Q: What does DFT-r2SCAN give for ZrCoCuSi2 (space group I-4m2)?
A: The principal component of the electric field gradient at the zirconium site is 1.61 ×10²¹ V/m², the Zr-site field-gradient asymmetry parameter is 0.00, the size of the Zr NMR quadrupolar coupling CQ is 6.84 MHz, the highest pure quadrupole resonance frequency of zirconium is 2.05 MHz, the principal component of the electric field gradient at the cobalt site is -2.52 ×10²¹ V/m² and the Co-site field-gradient asymmetry parameter is 0.00.

Task: estimate the DFT-HSE06 result for Tl₃PmY₂S₆ (space group C2/m) (remark: 4f levels left out).
Answer: calculated direct gap Eg^dir 2.59 eV, bandgap calculated with spin–orbit coupling (SOC) 2.08 eV and calculated min. direct gap (incl. SOC) 2.41 eV

Task: estimate the r²SCAN+rVV10 result for C₂₀H₁₆Cl₂O₄ (space group P-1).
Answer: principal component of the electric field gradient at the chlorine site 34.3 ×10²¹ V/m², Cl-site field-gradient asymmetry parameter 0.11, size of the Cl NMR quadrupolar coupling CQ 67.7 MHz and highest pure quadrupole resonance frequency of chlorine 33.9 MHz

Task: estimate the DFT-r2SCAN result for CaCe₂PN₅ (space group I4/mcm).
Answer: E_f -1.41 eV/atom

Q: What does DFT-r2SCAN give for La₂Ir₄Ge₃As (space group P-4m2)?
A: The La 5d PDOS per atom integrated over occupied states is 2.2, the centroid of the occupied La 5d PDOS (EF = 0) is -2.99 eV, the La 4f PDOS per atom integrated over occupied states is 0.2, the centroid of the occupied La 4f PDOS (EF = 0) is -2.03 eV, the Ir 5d PDOS per atom integrated over occupied states is 8.0 and the centroid of the occupied Ir 5d PDOS (EF = 0) is -3.06 eV.

Task: estimate the DFT-r2SCAN result for NaAuIn₂ (space group Cmcm).
Answer: bulk resistivity times mean free path along the axis where the product is largest 26.7 ×10⁻¹⁶ Ω m²

Task: estimate the r²SCAN+rVV10 result for Ba₂CaAu₃Bi₄ (space group P-4m2).
Answer: average Bader charge of Ba 1.34 e, average Bader charge of Ca 1.35 e, average Bader charge of Au -0.83 e and average Bader charge of Bi -0.38 e

Task: estimate the DFT-r2SCAN result for CaMgAu₂Zn (space group I-4m2).
Answer: E_f -0.61 eV/atom

Q: What does r²SCAN shifted to the HSE06 gap give for KTbCr₂O₈ (space group P2₁2₁2₁)?
A: The refractive index n along [100] at λ = 589 nm is 2.13, the refractive index nb at 589 nm is 2.13 and the index of refraction along c at a wavelength of 589 nm is 2.09.

Q: What does DFT-r2SCAN give for Hf₂RhGe (space group P2₁/m)?
A: The Hf 5d contribution to N(EF) in states per eV per Hf atom is 1.00, the Rh 4d contribution to N(EF) in states per eV per Rh atom is 0.38, the Ge 4s contribution to N(EF) in states per eV per Ge atom is 0.014 and the Ge 4p contribution to N(EF) in states per eV per Ge atom is 0.24.

Q: What does DFT-r2SCAN give for Y2AlF9 (space group P-3m1)?
A: The average electron effective mass is 0.66 m_0.

Q: What does DFT-r2SCAN give for BaNi2Al3 (space group Cmcm)?
A: The mean atomic volume is 18.0 Å³ per atom.

Task: estimate the DFT-r2SCAN result for LuPd₂Ge (space group Pnma).
Answer: principal component of the electric field gradient at the lutetium site -10.0 ×10²¹ V/m², Lu-site field-gradient asymmetry parameter 0.33, size of the Lu NMR quadrupolar coupling CQ 846 MHz, highest pure quadrupole resonance frequency of lutetium 179 MHz, principal component of the electric field gradient at the palladium site -4.78 ×10²¹ V/m² and Pd-site field-gradient asymmetry parameter 0.62

Q: What does r²SCAN + spin-orbit coupling give for La2MnAgN (space group P4/mmm)?
A: The magnetocrystalline anisotropy coefficient is -0.43 MJ/m³ and the E_MAE is -0.29 meV per magnetic atom.

Q: What does r²SCAN+rVV10 give for MnAlTe₄ (space group P2/m)?
A: The bulk resistivity times mean free path along the axis where the product is largest is 77.3 ×10⁻¹⁶ Ω m².

Task: estimate the DFT-r2SCAN result for Ca₄Pt₂In₅ (space group P2/m).
Answer: bare intraband plasma frequency ħω_p 4.84 eV, minimum Drude plasma frequency over polarization directions 4.21 eV, ħω of the lowest plasmon 11.39 eV, −ε1/ε2 at 633 nm 0.74, solar absorptivity of the opaque material 31 % and daylight transmittance of a 10 nm film 34 %

Q: What does DFT-r2SCAN give for Na₃Sc₃SnO₈ (space group R-3m)?
A: The mean atomic volume is 12.6 Å³ per atom.

Q: What does DFT-r2SCAN give for CeYPt₂ (space group Amm2)?
A: The g(EF) is 0.92 per eV per atom.

Q: What does DFT-r2SCAN give for Ti₂S₃ (space group P-31c)?
A: The E_f is -1.62 eV/atom.

Task: estimate the DFT-r2SCAN result for HfZrSbP (space group P-3m1).
Answer: bulk resistivity times mean free path along the axis where the product is largest 51.6 ×10⁻¹⁶ Ω m²

Q: What does DFT-HSE06 give for Bi₂ZnVO₆ (space group Cm)?
A: The calculated direct gap Eg^dir is 2.70 eV and the bandgap calculated with spin–orbit coupling (SOC) is 2.27 eV.

Q: What does DFT-HSE06 give for Sr₃CaTa₂O₉ (space group P2₁/c)?
A: The calculated direct gap Eg^dir is 5.38 eV, the bandgap calculated with spin–orbit coupling (SOC) is 5.31 eV and the calculated min. direct gap (incl. SOC) is 5.31 eV.

Q: What does r²SCAN + spin-orbit coupling give for AuScTe₂ (space group P2₁/c)?
A: The spin splitting ΔEVB is 0.00 meV, the k-linear spin-splitting coefficient of the valence band is 0.00 eV Å, the CB spin splitting is 0.00 meV and the linear spin-splitting coefficient of the conduction band is 0.00 eV Å.

Task: estimate the DFT-r2SCAN result for YPt₇Sn₂P₂ (space group I4/mmm).
Answer: modulus of elasticity in shear 49.7 GPa, Young's modulus 134 GPa, Poisson ratio 0.35, ρ 12.7 g/cm³, bulk modulus B 147 GPa and universal anisotropy factor AU 1.4